DFT results

Sc5Bi3S (P6_3/mcm) | PBEsol | electronic DOS in a window of about ±0.4 eV centered on the Fermi energy 0.773 states/eV per atom | isotropic shear modulus μ (Hill approximation) 45.93 GPa | polycrystalline Young's modulus (Hill) 115.3 GPa | elastic stiffness c11 155.9 GPa | elastic stiffness c12 56.39 GPa | elastic stiffness c13 41.05 GPa
Hf2Zr2Al3 (Cmmm), neutral V_Hf, 28-atom cell | HSEsol | electronic DOS in a window of about ±0.4 eV centered on the Fermi energy 0.529 states/eV per atom
TiRhAs (P31m) | rev-vdW-DF2 | electronic DOS in a window of about ±0.4 eV centered on the Fermi energy 0.741 states/eV per atom
PdCuSn (I4/mmm) | HSE06 | electronic DOS in a window of about ±0.4 eV centered on the Fermi energy 0.285 states/eV per atom
LiCu2Si (Fm-3m), Fe_Cu, 1 in 16 | r²SCAN | electronic DOS in a window of about ±0.4 eV centered on the Fermi energy 0.226 states/eV per atom | spin polarization near EF -5.33 % | largest on-site spin moment 2.397 Bohr magnetons
TiNbMo2Al12 (I4/mmm) | HSE06 | electronic DOS in a window of about ±0.4 eV centered on the Fermi energy 0.249 states/eV per atom
Sn3Si7 (Imm2), N substituting for Si (site 1 of 7), 1 in 21 | LDA | electronic DOS in a window of about ±0.4 eV centered on the Fermi energy 0.174 states/eV per atom
LaIr2Ge (I4_1/amd) | optB88-vdW | electronic DOS in a window of about ±0.4 eV centered on the Fermi energy 0.419 states/eV per atom
ZrPdAg (P4/nmm), vanadium-for-zirconium substitution, 1 in 8 | r²SCAN | electronic DOS in a window of about ±0.4 eV centered on the Fermi energy 0.537 states/eV per atom
HfZr2TaSe8 (P2/m), Sb_Se (site 3 of 4), 1 in 16 | rev-vdW-DF2 | electronic DOS in a window of about ±0.4 eV centered on the Fermi energy 0.283 states/eV per atom
Mg3RhAg (C2/c), Cd substituting for Mg (next to 2 Ag, 9 Mg and 3 Rh), 1 in 18 | r²SCAN | electronic DOS in a window of about ±0.4 eV centered on the Fermi energy 0.368 states/eV per atom
TiMo2Si2C5 (P3m1) | LDA | electronic DOS in a window of about ±0.4 eV centered on the Fermi energy 0.517 states/eV per atom
TiSiNbGe3 (C2), neutral V_Ge (next to 3 Ge, 3 Nb, 2 Si and 2 Ti), 36-atom cell | PBEsol | electronic DOS in a window of about ±0.4 eV centered on the Fermi energy 0.366 states/eV per atom
Mg4CuGa (C2/c), neutral Mg_i, 24-atom cell | HSE06 | electronic DOS in a window of about ±0.4 eV centered on the Fermi energy 0.301 states/eV per atom
MoWGe2Si2 (Amm2) | N12 | electronic DOS in a window of about ±0.4 eV centered on the Fermi energy 0.192 states/eV per atom
2H-NbS2 (P6_3/mmc), P_S, 25% P | rVV10 | electronic DOS in a window of about ±0.4 eV centered on the Fermi energy 0.531 states/eV per atom
Ba8AuAg3 (R-3m), neutral V_Ba (next to 2 Ag and 1 Au), 24-atom cell | PBEsol | electronic DOS in a window of about ±0.4 eV centered on the Fermi energy 1.000 states/eV per atom
Zr6FeZn (C2/m), neutral Zn_Zr (13-fold site), 32-atom cell | r²SCAN+rVV10 | electronic DOS in a window of about ±0.4 eV centered on the Fermi energy 1.007 states/eV per atom | spin polarization near EF -6.58 % | M_tot per cell 4.416 Bohr magnetons | largest on-site spin moment 2.321 Bohr magnetons
ordered Sc4.5Al1.5N (P-3m1) | HSE06 | electronic DOS in a window of about ±0.4 eV centered on the Fermi energy 0.663 states/eV per atom
Sc4RhNi2Zn (R-3m) | BEEF-vdW | electronic DOS in a window of about ±0.4 eV centered on the Fermi energy 0.726 states/eV per atom
SrPt3P (C2/m), La_Sr, 1 in 6 | HSE12s (remark: doubtful: the cells may differ in a second way, such as a distortion that only some of them made, so their differences needn't come from the stated change) | electronic DOS in a window of about ±0.4 eV centered on the Fermi energy 0.264 states/eV per atom
MgCuSb (Cmc2_1) | r²SCAN+D4+SOC | electronic DOS in a window of about ±0.4 eV centered on the Fermi energy 0.117 states/eV per atom
WGe2 (I4/mmm), Ni substituting for Ge, 10% Ni | r²SCAN | electronic DOS in a window of about ±0.4 eV centered on the Fermi energy 0.388 states/eV per atom
RuO2 (Pa-3), Ca substituting for Ru, 1 in 8 | HSE06 | electronic DOS in a window of about ±0.4 eV centered on the Fermi energy 0.311 states/eV per atom